{"compound": "YAl3N4", "space_group": "Cmmm", "method": "DFT (PBE)", "lowest optical-branch frequency at the BZ center (negative for an imaginary mode) [cm-1]": 129.9, "relative permittivity εr (electronic contribution, averaged over directions)": 6.926}
{"compound": "orthorhombic AlGaIn2P4", "space_group": "Pmm2, No. 25", "method": "MACE-MPA-0 (machine-learned potential)", "lowest optical-branch frequency at the BZ center (negative for an imaginary mode) [cm-1]": 71.68}
{"compound": "orthorhombic Ta4Si3Ge", "space_group": "Pmmm, No. 47", "method": "PET-OMAD-S (machine-learned potential)", "lowest optical-branch frequency at the BZ center (negative for an imaginary mode) [cm-1]": -98.46}
{"compound": "tetragonal SnHfSr2O6", "space_group": "I4/m, No. 87", "method": "MACE-MPA-0+D3(BJ) (machine-learned potential)", "lowest optical-branch frequency at the BZ center (negative for an imaginary mode) [cm-1]": -74.30}
{"compound": "Zr2SSe3", "space_group": "C2", "method": "MACE-MPA-0 (machine-learned potential)", "lowest optical-branch frequency at the BZ center (negative for an imaginary mode) [cm-1]": 28.68}
{"compound": "orthorhombic CdCaAsBr", "space_group": "Pmm2, No. 25", "method": "DFT (PBE)", "lowest optical-branch frequency at the BZ center (negative for an imaginary mode) [cm-1]": 29.62, "relative permittivity εr (electronic contribution, averaged over directions)": 5.705, "direction-averaged n(0)": 2.389}
{"compound": "alpha-cristobalite silicon dioxide", "system": "-0.5% uniaxial strain parallel to [001]", "method": "non-SCC DFTB (tight binding)", "lowest optical-branch frequency at the BZ center (negative for an imaginary mode) [cm-1]": 38.87}
{"compound": "tetragonal TiPbO2S", "space_group": "P4mm, No. 99", "system": "5 GPa", "method": "DFT (PBE)", "lowest optical-branch frequency at the BZ center (negative for an imaginary mode) [cm-1]": 110.6, "relative permittivity εr (electronic contribution, averaged over directions)": 8.998}
{"compound": "monoclinic Sn2GeSiO8", "space_group": "C2, No. 5", "method": "DFT (PBEsol)", "lowest optical-branch frequency at the BZ center (negative for an imaginary mode) [cm-1]": 63.54}
{"compound": "cubic mercury(II) fluoride", "method": "DFT (PBEsol)", "lowest optical-branch frequency at the BZ center (negative for an imaginary mode) [cm-1]": 193.4}
{"compound": "rock salt aluminum nitride", "system": "+1.6% equibiaxial strain in (111)", "method": "r2SCAN meta-GGA", "lowest optical-branch frequency at the BZ center (negative for an imaginary mode) [cm-1]": 434.0}
{"compound": "Nowotny–Juza lithium zinc phosphide", "system": "+2.25% uniaxial strain parallel to [110]", "method": "DFT (PBEsol)", "lowest optical-branch frequency at the BZ center (negative for an imaginary mode) [cm-1]": 217.1, "relative permittivity εr (electronic contribution, averaged over directions)": 10.10, "direction-averaged n(0)": 3.178}
{"compound": "Rh2O3", "space_group": "R-3c", "system": "+3% biaxial strain in the (0001) plane", "method": "r2SCAN+D3(BJ)", "lowest optical-branch frequency at the BZ center (negative for an imaginary mode) [cm-1]": 199.9}
{"compound": "trigonal Zn3CdS2Se2", "space_group": "P3m1, No. 156", "system": "(0001) plane strained biaxially by -3.6%, remaining dimensions unchanged", "method": "DFT (PBE)", "lowest optical-branch frequency at the BZ center (negative for an imaginary mode) [cm-1]": 25.51}
{"compound": "ZrP", "space_group": "P63/mmc", "system": "on the lattice of ZrAs", "method": "DFT (PBEsol)", "lowest optical-branch frequency at the BZ center (negative for an imaginary mode) [cm-1]": 92.90}
{"compound": "hexagonal close-packed rhodium metal", "method": "DFT-LDA", "lowest optical-branch frequency at the BZ center (negative for an imaginary mode) [cm-1]": 162.4}